PET-OMAD-S (machine-learned potential) run on SnSi2Ge3 [Cm, no. 8], -2% biaxial strain parallel to (001) finished: elastic strain energy = 6.788 meV/atom, mean biaxial stress (tension positive) = -2.372 GPa
SCAN run on Zr2CSb [P63/mmc, no. 194] finished: DOS within ~0.2 eV of EF = 0.483 states/eV per atom
PET-MAD-S 1.6 (machine-learned potential) run on KTaAs2 [I-42d] finished: enthalpy of formation = -0.34 eV atom⁻¹
PBEsol+SOC run on Mn2CoGe [F-43m], +1.5% uniaxial strain along [001], other dimensions held finished: DOS within ~0.2 eV of EF = 1.549 states/eV per atom, largest local spin magnetic moment μ_spin = 2.856 μ_B, maximum absolute m_orb over all atomic sites = 0.064 μ_B
r²SCAN run on GaO [Immm] finished: unit cell dimension a = 3.290 Å, b-axis length = 3.954 Å, cell parameter along the c axis = 8.229 Å, mass density = 5.318 g/cm³, mean nearest-neighbour (NN) spacing = 1.945 Å, average nearest-neighbor distance around Ga (CN = 4) = 2.014 Å
r²SCAN run on Li2LaBiSeS3 [Pm, no. 6] finished: average nearest-neighbor distance around Se (CN = 6) = 2.934 Å, average nearest-neighbor distance around S (CN = 6) = 2.849 Å
TPSS run on ZrNb3 [Fm-3m, no. 225] finished: DOS within ~0.2 eV of EF = 1.690 states/eV per atom, average electron speed at the Fermi level = 4.439 10⁵ m/s
PET-MAD-S 1.6+D3(BJ) (machine-learned potential) run on orthorhombic Sb2S3, +2% [001] uniaxial strain (remark: without LO-TO splitting) finished: highest Γ-point phonon frequency = 334 cm-1
r²SCAN run on NdRh2Pt3 [Cmmm, no. 65] finished: volume = 17.8 Å³ per atom
HISS run on CuPN2 [I-42d], -3.6% uniaxial strain along [001] finished: calculated electronic band gap = 3.95 eV
r²SCAN+D3(BJ)-ATM run on YScCu2Te4 [P2/m, no. 10] finished: orientationally averaged effective hole mass (harmonic average) = 0.314 mₑ
HSE06+D3(BJ) run on ZrSn3S8 [R-3m, no. 166] finished: enthalpy of formation = -0.87 eV atom⁻¹
GGA-PBEsol run on Pt3Ag [P4/mmm, no. 123] finished: electrical resistivity at 300 K = 14.3 μΩ-cm
PET-MAD-S 1.6 (machine-learned potential) run on MgZrZn [P4/nmm, no. 129] (remark: doubtful: it relaxed to a cell whose proportions differ from the given one's by over 8%) finished: lowest optical-branch frequency at the BZ center (negative for an imaginary mode) = 82.32 cm-1
r²SCAN run on Ca2Ag6AlGa3 [P-6m2, no. 187] finished: K0 = 76 GPa
rev-vdW-DF2 run on WNi2 [Immm, no. 71], at the lattice parameters of WPt2 finished: DOS within ~0.2 eV of EF = 0.829 states/eV per atom, average electron speed at the Fermi level = 3.364 10⁵ m/s
PET-OMAD-S (machine-learned potential) run on Cu3AsS4 [I-42m, no. 121] finished: single-crystal elastic constant C44 = 41.72 GPa, Poisson's ratio (Voigt–Reuss–Hill average) = 0.343, aggregate compressional wave velocity VP = 5.123 km s⁻¹, transverse wave speed cT in a polycrystalline solid = 2.502 km s⁻¹, θD^el = 320.6 K; vs experiment: Cu3AsS4 (phase not stated): longitudinal speed of sound 5.5 km/s (298 K, ultrasound), transverse speed of sound 3.3 km/s (298 K, ultrasound)
GGA-PBEsol run on Li3SbSeS3 [Cm, no. 8] finished: calculated electronic band gap = 1.86 eV
MACE-MPA-0 (machine-learned potential) run on Mg4HgSe2Te3 [Imm2] finished: lowest optical-branch frequency at the BZ center (negative for an imaginary mode) = 24.39 cm-1
r²SCAN run on NbSe [P63/mmc, no. 194] finished: lowest optical-branch frequency at the BZ center (negative for an imaginary mode) = 131.3 cm-1
SevenNet-l3i5 (machine-learned potential) run on Cu2Ga2Se3Te [C2] finished: enthalpy of formation = -0.43 eV atom⁻¹
r²SCAN run on Cd2HgZnS4 [P3m1, no. 156] finished: volume = 24.0 Å³ per atom
GGA-PBEsol run on CaNi4S2O6 [P-3m1, no. 164] (remark: doubtful) finished: net spin moment = 0.15 μ_B/atom
PET-OMat-S (machine-learned potential) run on Cu3In3SeS5 [P31m, no. 157] finished: Hill shear modulus = 18.69 GPa, isotropic Young's modulus in the Voigt–Reuss–Hill (VRH) scheme = 50.68 GPa, single-crystal elastic constant C11 = 90.59 GPa, single-crystal elastic constant C12 = 49.28 GPa, single-crystal elastic constant C13 = 33.89 GPa, single-crystal elastic constant C33 = 111.4 GPa